DFT results

- HfZr (P-6m2), +3% biaxial strain in the (0001) plane: PET-MAD-S 1.6 (machine-learned potential) E(ε) − E(0) 24.97 meV/atom, avg. in-plane stress (+ = tension) 5.540 GPa
- W$_{2}$MoGe$_{3}$Si$_{3}$ (I4mm), +2% biaxial strain in the (001) plane, other dimensions held: PBEsol E(ε) − E(0) 16.61 meV/atom, avg. in-plane stress (+ = tension) 9.204 GPa
- Co$_{2}$Ni$_{3}$Si$_{10}$ (I4/mmm), -4.5% biaxial strain in the (001) plane: GFN1-xTB (tight binding) E(ε) − E(0) 3.189 meV/atom, avg. in-plane stress (+ = tension) -0.900 GPa
- PdAuAg$_{2}$ (Pmm2), -1% biaxial strain in the (001) plane: EAM (force field) E(ε) − E(0) 1.881 meV/atom, avg. in-plane stress (+ = tension) -1.890 GPa
- Ca$_{4}$GeN$_{4}$ (P2$_{1}$/c), +1.5% biaxial strain in the (010) plane: PET-OMat-S (machine-learned potential) E(ε) − E(0) 3.850 meV/atom, avg. in-plane stress (+ = tension) 2.549 GPa
- YPt$_{2}$Ga$_{2}$ (I4/mmm), -4.5% biaxial strain in the (110) plane: PET-OMAD-S (machine-learned potential) E(ε) − E(0) 26.68 meV/atom, avg. in-plane stress (+ = tension) -3.173 GPa
- double perovskite LiLa$_{2}$RuO$_{6}$, -0.75% biaxial strain in the (100) plane: PET-OMat-S (machine-learned potential) (remark: not the ground state) E(ε) − E(0) 0.808 meV/atom, avg. in-plane stress (+ = tension) -1.372 GPa
- SiGe7 (P-43m), +2% biaxial strain in the (110) plane, other dimensions held: Tersoff (force field) E(ε) − E(0) 10.46 meV/atom, avg. in-plane stress (+ = tension) 3.594 GPa
- Hg$_{4}$SSe$_{3}$ (P3m1), -1.2% biaxial strain in the (0001) plane: r²SCAN E(ε) − E(0) 2.176 meV/atom, avg. in-plane stress (+ = tension) -0.985 GPa
- HfO2 (Pca21), +1.6% biaxial strain in the (010) plane: PET-OMat-S (machine-learned potential) E(ε) − E(0) 6.404 meV/atom, avg. in-plane stress (+ = tension) 5.330 GPa
- WMoSe4 (Pmma), +1% biaxial strain in the (001) plane: r2SCAN+D3(BJ) E(ε) − E(0) 1.564 meV/atom, avg. in-plane stress (+ = tension) 1.174 GPa
- CuBiOTe (P4/nmm), +0.5% biaxial strain in the (001) plane: r²SCAN E(ε) − E(0) 0.346 meV/atom, avg. in-plane stress (+ = tension) 0.644 GPa
- InGa$_{3}$O$_{6}$ (R3), +2.4% uniaxial strain along [0001], other dimensions held: PBE E(ε) − E(0) 5.115 meV/atom, uniaxial stress (+ tensile, − compressive) 6.265 GPa
- CoNiSi$_{4}$ (R-3m), +2% uniaxial strain along [11-20]: GFN1-xTB (tight binding) E(ε) − E(0) 1.681 meV/atom, uniaxial stress (+ tensile, − compressive) 1.906 GPa
- Ga2AlP3 (I-4m2), -0.75% biaxial strain in the (001) plane: MACE-MPA-0 (machine-learned potential) E(ε) − E(0) 0.875 meV/atom, avg. in-plane stress (+ = tension) -0.898 GPa
- SrC$_{2}$-I, +1% uniaxial strain along [001]: PBEsol E(ε) − E(0) 0.936 meV/atom, uniaxial stress (+ tensile, − compressive) 1.779 GPa
- Ge$_{2}$Bi$_{2}$Te$_{5}$ (R3m), -1.5% uniaxial strain along [1-100]: rev-vdW-DF2 E(ε) − E(0) 1.237 meV/atom, uniaxial stress (+ tensile, − compressive) -0.808 GPa
- TiGeSi (C2/c), +1.6% biaxial strain in the (001) plane: PET-MAD-S 1.6 (machine-learned potential) E(ε) − E(0) 4.795 meV/atom, avg. in-plane stress (+ = tension) 3.091 GPa
- ZnTe (P6$_{3}$mc), -1% uniaxial strain along [0001]: Stillinger-Weber (force field) E(ε) − E(0) 0.521 meV/atom, uniaxial stress (+ tensile, − compressive) -0.582 GPa
- TaMo$_{2}$C$_{3}$ (P-6m2), +1.6% uniaxial strain along [0001], other dimensions held: PET-OMat-S (machine-learned potential) E(ε) − E(0) 6.042 meV/atom, uniaxial stress (+ tensile, − compressive) 10.98 GPa
- ZrTaNb$_{2}$N$_{4}$ (Pmm2), -3% biaxial strain in the (001) plane, other dimensions held: PET-MAD-S 1.6 (machine-learned potential) E(ε) − E(0) 40.90 meV/atom, avg. in-plane stress (+ = tension) -21.75 GPa
- Ga2PAs (P3m1), +1.5% biaxial strain in the (0001) plane: GFN1-xTB (tight binding) E(ε) − E(0) 4.498 meV/atom, avg. in-plane stress (+ = tension) 2.025 GPa
- PtPd$_{3}$CuAl$_{3}$ (P4mm), -3.6% biaxial strain in the (100) plane: PBE (remark: doubtful) E(ε) − E(0) 3.182 meV/atom
- L12 Pt$_{3}$Zn, +2% uniaxial strain along [001]: MACE-MPA-0 (machine-learned potential) E(ε) − E(0) 2.153 meV/atom, uniaxial stress (+ tensile, − compressive) 2.341 GPa
- Ga$_{5}$AlAs$_{6}$ (R3), +3.6% biaxial strain in the (0001) plane, other dimensions held: r²SCAN E(ε) − E(0) 31.34 meV/atom, avg. in-plane stress (+ = tension) 5.627 GPa
- CoNiO$_{2}$ (P2/m), +1.2% biaxial strain in the (001) plane: SevenNet-l3i5 (machine-learned potential) (remark: doubtful: it relaxed to a cell whose proportions differ from the given one's by over 8%) E(ε) − E(0) 2.114 meV/atom, avg. in-plane stress (+ = tension) 2.813 GPa
- Al5As4Sb (I-4m2), +1% biaxial strain in the (001) plane: PBE+D3(BJ) E(ε) − E(0) 1.512 meV/atom, avg. in-plane stress (+ = tension) 0.998 GPa
- NbW6 (Fmmm), +0.5% uniaxial strain along [001]: PET-OMat-S (machine-learned potential) E(ε) − E(0) 0.364 meV/atom, uniaxial stress (+ tensile, − compressive) 1.473 GPa
- Mn$_{5}$SbO$_{12}$ (C2/m), +3.6% biaxial strain in the (001) plane: PBE+D3(BJ) (remark: doubtful) E(ε) − E(0) 31.42 meV/atom
- SiGe (R3m), +1.6% biaxial strain in the (0001) plane: Tersoff (force field) E(ε) − E(0) 6.610 meV/atom, avg. in-plane stress (+ = tension) 3.045 GPa
- Cd$_{3}$Ga$_{2}$O$_{6}$ (R3m), -3% uniaxial strain along [11-20]: PBE E(ε) − E(0) 1.597 meV/atom, uniaxial stress (+ tensile, − compressive) -1.364 GPa
- willemite-II Si3N4 (I-43d), +0.8% uniaxial strain along [001]: GFN1-xTB (tight binding) E(ε) − E(0) 0.406 meV/atom, uniaxial stress (+ tensile, − compressive) 1.564 GPa